Simulation summary

- Sc3SnO (Pm-3m): r2SCAN meta-GGA lattice constant a 4.434 Å, density 5.136 g/cm³, mean distance to the nearest neighbour 2.401 Å, mean distance from Sn to its 12 nearest neighbours 3.135 Å
- RbAsCl3F (P1), -4.5% biaxial strain in the (001) plane: DFT (PBEsol) static dielectric constant 8.3
- AuBr<sub>6</sub>Zr (No. 2): DFT (PBEsol) (remark: doubtful: it includes the strain energy of another functional's geometry) formation energy -0.99 eV per atom
- Pd<sub>3</sub>PtSi<sub>8</sub> (No. 221): HSE06 hybrid DFT volume 15.9 Å³ per atom
- AlMgN<sub>3</sub>Si (No. 4): DFT (PBEsol) volume 10.6 Å³ per atom
- S<sub>2</sub>Se<sub>4</sub>SiSn<sub>2</sub> (No. 156), at 2 GPa: HSE06+D3 (remark: without LO-TO splitting) highest zone-center phonon 474 cm⁻¹
- KLi2Sb (Pmmn): PET-OMAD-S+D3(BJ) (machine-learned potential) volume 24.2 Å³ per atom
- Co<sub>2</sub>ScZr (No. 225): r2SCAN meta-GGA magnetic moment 0.30 μB per atom
- GeHfO<sub>8</sub>Si<sub>2</sub> (No. 71): TASK hole mass (harmonic mean over directions) 1.521 m_e
- Hf6Nb2CrIn3 (Cmmm): DFT (PBEsol) volume 19.7 Å³ per atom
- Ti2GeN (R-3m): PET-OMAD-S (machine-learned potential) bulk modulus 161 GPa
- Mg4IrNiIn2 (P-6m2): HSE06 hybrid DFT volume 18.9 Å³ per atom
- Ag<sub>4</sub>LaTe<sub>8</sub>Y<sub>3</sub> (No. 1): HSE06 hybrid DFT calculated band gap 1.34 eV
- As<sub>2</sub>BeK<sub>2</sub>Rb<sub>2</sub> (No. 166): PBE0 volume 36.8 Å³ per atom
- Au4SnSiBi4 (Pm), -0.75% biaxial strain in the (001) plane: OFR2 calculated band gap 0.00 eV
- Ba<sub>2</sub>RuS<sub>6</sub>Sr (No. 148): r2SCAN meta-GGA (remark: not the ground state; doubtful; without LO-TO splitting) highest zone-center phonon 378 cm⁻¹